Formula  Space group  Case  Method  Density of states within about 0.2 eV of the Fermi level [states/eV per atom]  Energy relative to the unstrained cell [meV/atom]  Mean in-plane stress, positive in tension [GPa]
Sc2SbBi  P6_3/mmc, hexagonal  +1.5% biaxial strain in the (0001) plane  DFT-LDA  0.242  3.676  1.510